crystal & symmetry & functional & remark & m$_e$* [mₑ] \\
\hline
HgBe$_4$S$_5$ & I$\bar{4}$m2, #119 & HSE & - & 0.48 \\
KLi$_2$AsS$_4$ & I$\bar{4}$2m, #121 & r²SCAN & - & 0.61 \\
CaHfN$_2$ & I$\bar{4}$2d, #122 & r²SCAN & - & 0.52 \\
LiH4WNS4 & I-4 & HSE06+D3(BJ) & - & 0.83 \\
Ga2Al4Sb3As3 & Pmm2 & r²SCAN & - & 0.17 \\
PbGe2Br6 & C2/m & r2SCAN+rVV10 & - & 0.42 \\
KLi2F3 & I4/mmm & MS1 & - & 0.63 \\
CsOsF$_6$ (cesium hexafluoroosmate(V)) & R$\bar{3}$m, #166 & PBEsol+SOC & doubtful & 9.01 \\
GeSi$_7$C$_8$ & F$\bar{4}$3m, #216 & r²SCAN & - & 0.31 \\
KMgZnBO3Cl2 & R3 & r²SCAN & - & 0.52 \\
Ca$_3$AsBrCl$_2$ & P4/mmm, #123 & DFT-LDA & - & 0.39 \\
AlGa$_2$NO$_7$ & Cm, #8 & r²SCAN & doubtful & 7.55 \\
MgBePb2P4 & I-4 & PBEsol+D3(BJ) & doubtful: the gap is so narrow that the bands may be inverted & 0.20 \\
Ga$_4$NPSbAs & I$\bar{4}$, #82 & HSE & - & 0.10 \\
RbCN & Pmmn, #59 & GGA-PBEsol & - & 1.16 \\
CaMgSbH & P4/nmm, #129 & r²SCAN & - & 0.36 \\
NaZn2AlS4 & I-42m & r²SCAN & - & 0.24 \\
BaMoO$_4$ (barium molybdate) & Cmcm, #63 & GGA-PBEsol & - & 1.39 \\
Ga6NP4As & R3 & HSE & - & 0.13 \\
NaIrS$_2$ & R$\bar{3}$m, #166 & TASK & - & 0.49 \\
ZrSn$_2$C$_3$ & Imm2, #44 & EV93 & - & 0.35 \\
Au$_4$BrCl$_3$ & Amm2, #38 & r²SCAN & - & 0.23 \\
Cu$_2$AlGaTe$_4$ & I$\bar{4}$, #82 & GGA-PBEsol & doubtful & 0.20 \\
InAl$_5$As$_6$ & C222, #21 & GGA-PBEsol & doubtful & 0.32 \\
K3NaO2 & P-4m2 & GGA-PBEsol & - & 0.38 \\
Li$_2$SrS$_2$ & P$\bar{3}$m1, #164 & WC & - & 0.62 \\
InGaAlN$_3$ & P3m1, #156 & N12 & - & 0.16 \\
Rb3Al2GaBi3H3 & R3 & GGA-PBEsol & - & 0.03 \\
Li$_2$TlAsO$_4$ & I$\bar{4}$2m, #121 & HSE & - & 0.73 \\
Zn$_3$Si$_2$GeP$_6$ & C2, #5 & r²SCAN & - & 0.22 \\
Rb$_2$InScS$_4$ & P$\bar{3}$m1, #164 & SCAN+rVV10 & - & 0.91 \\
CdAlInS$_4$ & I$\bar{4}$, #82 & GGA-PBEsol & - & 0.25 \\